Simulation summary

When Sc<sub>8</sub>B<sub>8</sub>N<sub>3</sub>Br in P3m1 is calculated with r²SCAN, the formation energy is -1.29 eV/atom.
When K<sub>3</sub>SnCl<sub>5</sub> in P2<sub>1</sub>/c is calculated with r²SCAN, the density is 2.56 g/cm³, the energy above competing phases is 36 meV/atom and the cohesive energy is 3.22 eV/atom.
We ran r²SCAN on NaW2N3 in P63/mmc and found that its net magnetic moment is 0.00 μB/atom.
When B<sub>5</sub>CN<sub>4</sub> in Pmma is calculated with GGA-PBEsol, the volume is 6.0 Å³/atom.
When a hydrogen interstitial defect (H<sub>i</sub>) in Be<sub>4</sub>PoTe<sub>3</sub> in Pmn2<sub>1</sub> is calculated with the study of a defect (r2SCAN+rVV10, against HSE06's band edges), the defect's formation energy in mid-gap, under the growth that favours it is 1.34 eV.
We ran r²SCAN on the (111) surface of Nd2Zr2O7 in Fd-3m and found that its surface energy is 1.12 J/m2.
When Y<sub>2</sub>Co<sub>9</sub>Si in Immm is calculated with r²SCAN, the volume is 13.8 Å³/atom.
When Ca<sub>2</sub>HfP<sub>2</sub>Se in P-3m1 is calculated with rev-vdW-DF2, the calculated band gap is 0.00 eV.
When the (11-21) surface of Li2Rh3Sn in P-3m1 is calculated with r2SCAN+rVV10, the work function is 3.80 eV.
When the (1-10) surface of Bi3AsO6 in P-1 is calculated with r²SCAN, the surface energy is 0.15 J/m2.
When Ti<sub>2</sub>TcSi<sub>2</sub> in P4/mbm is calculated with r²SCAN, the volume is 14.4 Å³/atom.
When Er<sub>3</sub>Rh<sub>2</sub>Ge<sub>3</sub> in Cmcm is calculated with r²SCAN, the bulk modulus is 116 GPa.
We ran r²SCAN on Ni<sub>5</sub>Si<sub>3</sub> in P-1 and found that its volume is 11.1 Å³/atom.
We ran HSE on BeB<sub>12</sub>H<sub>12</sub> in R-3 and found that its calculated least direct gap is 6.74 eV.
We ran r²SCAN on the (0001) face of Ti<sub>5</sub>Si<sub>3</sub> in P6<sub>3</sub>/mcm and found that its work function is 3.18 eV. In experiments on Ti5Si3 (P63/mcm), the work function is 3.71 eV.
We ran r2SCAN+U on CoMnO<sub>2</sub> in I-42d and found that its bulk modulus is 131 GPa.
We ran r2SCAN+rVV10 on GeNb<sub>4</sub>Se<sub>8</sub> in P6<sub>3</sub>mc and found that its density is 5.86 g/cm³, its energy above competing phases is 43 meV/atom, its cohesive energy is 4.95 eV/atom and its states at Fermi level is 0.43 per eV per atom.
We ran HSE on zircon-type NbBO<sub>4</sub> and found that its calculated least direct gap is 4.32 eV and its calculated band gap with spin-orbit coupling is 4.29 eV.
When Li<sub>15</sub>CuNi<sub>4</sub>(PO<sub>4</sub>)<sub>8</sub> in P1 is calculated with r2SCAN+U, the volume is 10.8 Å³/atom.
When the (101) surface of ScAlSF4 in P4/mmm is calculated with r²SCAN, the ionization energy is 6.66 eV.
When ordered Mg<sub>1.25</sub>Cd<sub>0.75</sub>HfO<sub>4</sub> in C2 is calculated with r²SCAN, the volume is 12.5 Å³/atom.
When K<sub>3</sub>SbO in P-1 is calculated with r2SCAN+rVV10, the density is 2.84 g/cm³, the energy above competing phases is 12 meV/atom and the cohesive energy is 2.76 eV/atom.
When Ag<sub>31</sub>Cu(SO<sub>4</sub>)<sub>8</sub>Te<sub>8</sub> in R3 (gap: HSE06, wavelength: 589, thickness: 500) is calculated with r²SCAN, the calculated Kane energy of the transition across the least direct gap is 0.01 eV.
We ran r²SCAN on TiPt<sub>7</sub> in I4/mmm and found that its shear modulus is 85 GPa and its Young's modulus is 231 GPa.